DFT (PBEsol) run on adsorbed Mn cluster of size n = 6 on Ag(111), lowest form found, unreacted with the surface (remark: the same calculation in r2SCAN+rVV10 missed its lab check) finished: cluster binding energy per atom vs. separated adatoms on the surface (positive = bound) = 0.61 eV, energy cost of splitting off one atom as an isolated adatom = 0.86 eV, per-atom atomisation energy of the adsorbed cluster into gas-phase atoms, leaving the clean slab = 2.92 eV, ΔE of fission into supported clusters of size 4 and 2 = 1.50 eV, ΔE of fission into supported clusters of size 3 and 3 = 1.40 eV
HSE06 ΔSCF on r²SCAN+rVV10 geometries run on bare β-Si₃N₄ (0001) surface, surface N atom (bonded to 3 Si, and to Si of the adsorbate; 1.5 Å below the adsorbate-free surface's top heavy atom) beside reacted Si2Cl6 (split into Cl4Si2 (on N and Si) and 2 × Cl (on Si)), coverage 0.67 per nm² (remark: its lab check passed, but had no case like this; the surface is metastable, as it has a lower form; other products may be lower) finished: N 1s core-level binding energy (CLBE, from the surface's pre-adsorption vacuum level, aligned to one measured peak) = 403.96 eV, N 1s core-level shift with respect to the substrate line = 1.30 eV
rev-vdW-DF2 run on unmodified rhenium (0001), ordered monolayer of the amine C10H6F17N (R-NH2 → RNH2*, R = 1H,1H,2H,2H-perfluorodecyl), 3.05 molecules per nm², 1 per cell (remark: not checked against measurements) finished: average reaction energy per adsorbate (uncoated surface and gas as reference, negative = favourable) = -1.68 eV, ΔE_rxn per unit area (vs uncoated surface + gas, negative if exothermic) = -5.1 eV/nm², work function Φ of the uncoated substrate = 5.26 eV
DFT (r2SCAN) run on In-Ga-Zn oxide (amorphous, 4:1:1 metal atomic ratio), O atom (bonded to 3 In and 1 Zn; 3.07 Å from the defect) at an O vacancy with one H 4.1 Å away (charge -1; as H on metal; the missing O was bonded to 3 In and 1 Ga; the metals nearest to the vacant site are In at 1.6 Å, In at 1.7 Å, In at 2.5 Å, In at 3.3 Å and In at 3.4 Å) (remark: not checked against measurements; a learned potential made the glass; it may ionize in a larger cell; metals trap two of the electrons, and in HSE06 such forms are almost never as stable as charge +1; without the cell's charged background, about 0.2 eV higher per unit of positive charge; with the core hole its sign may differ) finished: initial-state contribution to the O 1s binding energy shift from the average over O atoms in the defect-free film = -0.26 eV, initial-state oxygen 1s core-electron binding energy minus that of the same atom without the defect = -0.22 eV
rev-vdW-DF2//r²SCAN+rVV10 run on (101) surface of α-cristobalite SiO₂ with 4.9 Q³ silanols per nm², reaction O-SiMe(OMe)2* + H2O → O-SiMe(OH)(OMe)* + MeOH (co-reactant's ligand exchange; following O-H* + SiMe(OMe)3 → O-SiMe(OMe)2* + MeOH; the grafted Si is bonded to one O of the surface), 1.63 nm² cell (remark: r2SCAN+rVV10 missed its lab check on barriers; a higher saddle may lie on the way) finished: reaction barrier with respect to the adsorbed initial state = 1.16 eV, saddle-point energy relative to the reactant asymptote = 0.47 eV, reverse barrier height measured from the adsorbed product state = 1.17 eV
DFT (r2SCAN) run on Ru [#194], decohesion at a (0001) layer of tantalum atoms substituting for ruthenium, 15.79 Ta per nm² or 1 per primitive cell of the plane, neutral cell, cut between atomic planes 2.13 Å apart (remark: may be of another magnetic state) finished: rigid decohesion energy at an opening of 2.2 Å = 5.257 J/m2, unrelaxed W_sep at large separation = 5.829 J/m2
DFT (r2SCAN) run on amorphous In-Zn oxide (In:Zn = 1:2), O atom (bonded to 1 In and 3 Zn at 1.96 to 2.20 Å), defect-free, quenched sample 6 (remark: such values missed their lab check; a learned potential made the glass) finished: ¹⁷O quadrupolar coupling constant C_Q = -2.21 MHz, η_Q = 0.70
hybrid DFT (HSE06) run on monoclinic ZrO2 [P21/c], Pd on Zr's site, net spin 1 μB at charge +1 and 0 μB at charge 0 (remark: the same atoms are lower as another defect; such energies were too low in their lab check) finished: vertical emission energy for radiative electron capture at charge state +1 = 3.60 eV
DFT (r2SCAN) run on In-Ga-Zn oxide (amorphous, 1:1:2 metal atomic ratio), O atom (bonded to 1 Ga and 2 Zn; 3.68 Å from the defect) at an O vacancy with one H 3.1 Å away (charge -1; as H on metal; the missing O was bonded to 2 Ga and 1 Zn; the metals nearest to the vacant site are In at 1.8 Å, Zn at 2.1 Å, Ga at 2.7 Å, In at 3.0 Å and Ga at 3.1 Å) (remark: not checked against measurements; a learned potential made the glass; it may ionize in a larger cell; metals trap two of the electrons, and in HSE06 such forms are almost never as stable as charge +1; without the cell's charged background, about 0.2 eV higher per unit of positive charge; with the core hole its sign may differ) finished: initial-state contribution to the O 1s binding energy shift from the average over O atoms in the defect-free film = -0.16 eV, initial-state oxygen 1s core-electron binding energy minus that of the same atom without the defect = 0.42 eV
DFT (PBEsol) run on Co [#225], in tension along [100], other stresses relaxed finished: true tensile stress σ at ε = 1% = 2.04 GPa, true tensile stress σ at ε = 2.5% = 5.12 GPa, true tensile stress σ at ε = 5% = 9.89 GPa, true tensile stress σ at ε = 7.5% = 14.5 GPa, true tensile stress σ at ε = 10% = 19.4 GPa, true tensile stress σ at ε = 12.5% = 24.5 GPa
RPBE on rescaled r²SCAN geometries run on Ti [#194], interstitial Cl (Clᵢ), most stable site, Cl next to 6 Ti, Cl taken from Cl2 gas (remark: not checked against measurements) finished: solution energy E_sol excluding zero-point energy = -0.01 eV, solution energy including r2SCAN zero-point energy = 0.04 eV
r²SCAN+rVV10 run on individual Re atom on a free-standing 1H-MoSe₂ monolayer in which O occupies one Se site of the upper Se plane, where it lands from below (remark: this method missed its lab check) finished: vertical displacement from the sheet midplane, upward positive = -1.47 Å
rev-vdW-DF2 run on reaction Ir(MeCp)(cod)* + O* → Ir(cyclo[C(CH2)CHCHCHCH])(cod)* + OH* on Ir(111) precovered with 7.4 O per nm², 1.61 nm² cell, cod: 1,5-cyclooctadiene (remark: this method missed its lab check on clean surfaces' barriers; the barrier may be too high, as the path starts above the reactants' lowest state; it binds differently on the clean surface; the clean surface's cell may differ in width) finished: transition-state destabilization relative to the clean surface, both energies referenced to the gas (positive = less stable) = 0.64 eV
a mean-field microkinetic model on optB88-vdW//rev-vdW-DF2 (worse than guessing on published processes) run on thermal ALD of ScSi on Sc/Si-terminated ScSi(010) (axes c < a < b) from Sc(acac)3, then SiCl4, then H2, doses: 10 Pa for 2 s then 100 Pa for 10 s then 100 Pa for 10 s, with 5 s purges, acac: acetylacetonate (remark: this model missed its lab check; the model has no silicide that is richer in Si; the precursor already loosens a ligand as it lands; the model has no sink for the precursor's carbon, so any that stays limits growth; some by-products' volatility is assumed; saturation is unsure, as dense layers rebuild the surface; no growth of ScSi, with solid C favoured; that may be false, as this functional puts deposition too far uphill) finished: net Sc loading per cycle at T = 100 °C = 0.00 atoms/nm², net Sc loading per cycle at T = 200 °C = 0.00 atoms/nm²
rev-vdW-DF2 run on reaction Hf(N(CH3)2)3(NH3)* → Hf(N(CH3)2)3(NH2)* + H* on Hf/N-terminated HfN(100) (remark: this method missed its lab check; the barrier may be too low, as DFT didn't follow the whole path) finished: activation energy from the adsorbed reactant = 0.31 eV
transition-state theory with Eckart tunneling on CCSD(T)//ωB97X-D3(BJ) run on the gas-phase protolysis Ti(OH)3F + H2O → Ti(OH)4 + HF (remark: the same calculation in ωB97M-V missed its lab check on rates; its basis overbinds saddles with such heavy atoms, so the barrier is probably too low) finished: log10 k at 100 °C (high-pressure limit, k in cm³ molecule⁻¹ s⁻¹) = -18.6, log10 k at 200 °C (high-pressure limit, k in cm³ molecule⁻¹ s⁻¹) = -17.6, log10 k at 300 °C (high-pressure limit, k in cm³ molecule⁻¹ s⁻¹) = -16.9, log10 k at 400 °C (high-pressure limit, k in cm³ molecule⁻¹ s⁻¹) = -16.4
HISS run on Si vacancy with added H near the interface of amorphous SiO₂ on amorphous InGaZnO₄, 1.8 Å into the amorphous SiO2 from interface 1 (remark: one site in one model; includes a wider rearrangement of the stack; the passivant doesn't stay bonded at the defect; its depth differs with its charge; not checked against measurements) finished: dissociation energy for release of a free H atom, E_F = E_VBM of a-InGaZnO₄ = 5.37 eV
hybrid DFT (HSE06) run on zinc-blende BN, Mg–vacancy complex (Mg_B–V_B), charge -1, spin 1/2, about C1 symmetry, nucleus: B with 4 N at 1.51 to 1.58 Å, 1.51 Å from the atom with the most spin (remark: the ground state is unsure; in a test radical the isotropic part was over 25% off the all-electron value) finished: a_iso(¹¹B) = -18.5 MHz, b(¹¹B) (A∥ = a + 2b) = 2.68 MHz
vdW-DF2 run on O3 adsorbed on bare Cu(110), coverage 0.93 per nm², reacted: split into 3 × O (on Cu), 2 O-O bonds opened (remark: the same calculation in r2SCAN+rVV10 missed its lab check; other products may be lower) finished: reaction energy for chemisorption from the gas, with reaction at the surface (negative = exothermic) = -6.95 eV
RPBE run on individual N atom on the (0001) surface of Hf (remark: the same calculation in r2SCAN+rVV10 missed its lab check on barriers; the program warned about an electronic state; the slab's magnetism may be an artefact) finished: activation energy for adatom hopping along the easiest direction = 1.020 eV
PBEsol ΔSCF on r²SCAN geometries run on diamond cubic Si [Fd-3m], Bi on Si's site next to In on Si's site, charge 0, atom: Bi with 3 Si at 2.60 Å and 1 In at 2.79 Å, part of the defect (remark: such values missed their lab check, which had only other elements; one k-point can split like atoms by about 0.3 eV; the frozen core may make Bi's shifts too large) finished: Bi 4f BE shift referenced to the bismuth-on-silicon defect with charge +1 = -0.62 eV
DFT (r2SCAN) run on α-AlF₃, interstitial Mn (Mnᵢ) (remark: a lower state may be missing) finished: number of singly occupied orbitals in the +2 charge state = 5, number of singly occupied orbitals in the +1 charge state = 4, on-site magnetic moment of Mn in the +2 charge state, integrated over the PAW sphere = 4.64 Bohr magnetons, on-site magnetic moment of Mn in the +1 charge state, integrated over the PAW sphere = 3.82 Bohr magnetons
HISS run on 2H-AlN, Ga–vacancy complex (Ga_Al–V_N), net spin 0 μB at charge +3 and 1 μB at charge +2 (remark: such values missed their lab check) finished: energy released on relaxing charge state +3 from the equilibrium geometry of charge state +2 to its own = 1.18 eV, Huang–Rhys S of the final charge state +3 after a vertical transition at the geometry of charge state +2 = 34, effective harmonic phonon energy of the q = +3 potential energy curve in the +3/+2 configuration coordinate diagram = 31 meV, energy released on relaxing charge state +2 from the equilibrium geometry of charge state +3 to its own = 1.26 eV, Huang–Rhys S of the final charge state +2 after a vertical transition at the geometry of charge state +3 = 33, effective harmonic phonon energy of the q = +2 potential energy curve in the +3/+2 configuration coordinate diagram = 34 meV
r²SCAN+rVV10 run on GaN(0001) with 3 F per 4 outermost Ga atoms, top Ga atom (originally bonded to 3 N and 3 F) carrying 1 H (the surface has 1 F fewer), 1.40 nm² cell (remark: the polar slab has an unscreened field) finished: net Bader charge on the Ga atom = 1.49 e, outward displacement Δz of the gallium atom = 0.05 Å, d_min(Ga–surface) = 1.97 Å, number of remaining Ga–surface bonds = 3
hybrid DFT (HSE06) run on monoclinic HfO₂, Ca–Zr complex (Ca_Hf–Zr_Hf), charge -1, spin 1/2, about C1 symmetry, nucleus: Hf with 7 O at 1.97 to 2.27 Å, 2.12 Å from the atom with the most spin (remark: this charge is never the stable one; the isotropic part lacks core polarization) finished: smallest-magnitude principal value of the ¹⁷⁷Hf hyperfine tensor = -19.6 MHz, intermediate-magnitude principal value of the ¹⁷⁷Hf hyperfine tensor = -23.6 MHz, largest-magnitude principal value of the ¹⁷⁷Hf hyperfine tensor = -25.7 MHz
r²SCAN+rVV10 run on tetragonal (P42/nmc) ZrO₂ co-doped with 12.5 at.% La and 6.25 at.% W (cation basis), stress-free, one quasi-random Zr26La4W2O64 cell (remark: the tetragonal cell is distorted, and is tetragonal only on average) finished: average Bader charge per La atom = 2.16 e, average Bader charge per Zr atom = 2.69 e, average Bader charge per W atom = 3.13 e, average Bader charge per O atom = -1.32 e
optB88-vdW//rev-vdW-DF2 run on reaction AlH2(hfac)* → AlH2* + hfac* on Al/Cu-terminated η2-CuAl(001) (axes b < c < a), hfac: hexafluoroacetylacetonate (remark: the same calculation in rev-vdW-DF2 missed its lab check; only an estimate, as no saddle converged) finished: activation energy from the adsorbed reactant = 1.24 eV, transition-state energy referenced to the vapor-phase reactant = -2.36 eV
r²SCAN+rVV10//rev-vdW-DF2 run on Si(CH₃)₂(ads) → SiCH₃(ads) + CH₃(ads) on Pt(111) (remark: the same calculation in rev-vdW-DF2 missed its lab check) finished: activation energy from the adsorbed reactant = 0.28 eV
ωB97M-V//ωB97X-D3(BJ) run on gas-phase formation of Hf(NH₂NH)(CH₃O)₃ and CH₃OH from Hf(CH₃O)₄ and N₂H₄ by protonolysis (remark: this method missed its lab check on transition metals' reaction enthalpies) finished: ΔH_r(T = 298 K) = 41.2 kJ mol⁻¹, Gibbs free energy of reaction at 100 °C and 1 bar = 36.2 kJ mol⁻¹, Gibbs free energy of reaction at 200 °C and 1 bar = 33.8 kJ mol⁻¹, Gibbs free energy of reaction at 300 °C and 1 bar = 31.2 kJ mol⁻¹, Gibbs free energy of reaction at 400 °C and 1 bar = 28.3 kJ mol⁻¹
HSE06 on r²SCAN geometries run on amorphous In-Ga oxide (In:Ga = 1:1), O atom (bonded to 3 In and 1 Ga at 1.89 to 2.49 Å), defect-free, quenched sample 7 (remark: such values missed their lab check; a learned potential made the glass) finished: ¹⁷O quadrupolar coupling constant C_Q = -2.27 MHz
r²SCAN ΔSCF on r²SCAN+rVV10 geometries run on bare Ge(100), with buckled dimers (p(2×2)), C atom (bonded to 3 H and O) of intact adsorbed SiMe3(OMe), coverage 0.78 per nm² (remark: not checked against measurements) finished: ΔBE(C 1s) referenced to C with 3 H neighbors and one O neighbor in gaseous SiMe3(OMe) = -0.62 eV, initial-state part of the C 1s shift (relative to C bonded to 3 H and O in gaseous SiMe3(OMe)) = 1.46 eV, final-state (screening) part of the C 1s shift (relative to C bonded to 3 H and O in gaseous SiMe3(OMe)) = -2.08 eV
BEEF-vdW on rev-vdW-DF2 geometries run on bare ZrN(100), ordered monolayer of the phosphonic acid C12H27O3P (R-PO(OH)2 → RPO3H* + ½ H2, R = dodecyl), 3.82 molecules per nm², 2 per cell (remark: not checked against measurements) finished: average reaction energy per adsorbate (uncoated surface and gas as reference, negative = favourable) = -4.30 eV, work function Φ of the uncoated substrate = 2.71 eV